Within r²SCAN on HSE06 geometries, the O_i–Mg_Si center in 4H-silicon carbide (4H polytype, charge -1, spin 1/2, on the quasi-cubic site of Si, about Cs symmetry, nucleus: Si with 4 C at 1.85 to 1.89 Å, 4.46 Å from the atom with the most spin, mean of 2 alike) (remark: the isotropic part lacks core polarization) is found to have an isotropic ²⁹Si hyperfine parameter A_iso of -12.6 MHz and a ²⁹Si anisotropic HFCC A_aniso (A∥ = A_iso + 2A_aniso) of -1.59 MHz.
Within r²SCAN on HSE06 geometries, the point defect Cl_Si in c-silicon (charge 0, spin 1/2, about C1 symmetry, nucleus: Si with 4 Si at 2.35 to 2.36 Å, 6.81 Å from the atom with the most spin) (remark: may be spin-contaminated; rough, as it's sensitive to the k-mesh; the isotropic part lacks core polarization) is found to have an isotropic ²⁹Si hyperfine parameter A_iso of 37.0 MHz and a ²⁹Si anisotropic HFCC A_aniso (A∥ = A_iso + 2A_aniso) of 2.47 MHz.
The point defect Cd_Si in α-quartz silicon dioxide (P3221) (charge -1, spin 1/2, about C1 symmetry, nucleus: Si with 4 O at 1.60 to 1.62 Å, 3.51 Å from the atom with the most spin) was studied in PBEsol on HSE06 geometries (remark: the isotropic part lacks core polarization), where its isotropic ²⁹Si hyperfine parameter A_iso equals 2.01 MHz and its ²⁹Si anisotropic HFCC A_aniso (A∥ = A_iso + 2A_aniso) equals -0.35 MHz.
Within DD-PBE0 on HSE06 geometries, the P_Si–Al_Si center in disilicon dinitride oxide (Cmc21) (charge +1, spin 1/2, about C1 symmetry, nucleus: Si with 1 O at 1.61 Å and 3 N at 1.70 to 1.77 Å, 1.77 Å from the atom with the most spin) (remark: the isotropic part lacks core polarization) is found to have an isotropic ²⁹Si hyperfine parameter A_iso of 27.0 MHz and a ²⁹Si anisotropic HFCC A_aniso (A∥ = A_iso + 2A_aniso) of -0.22 MHz.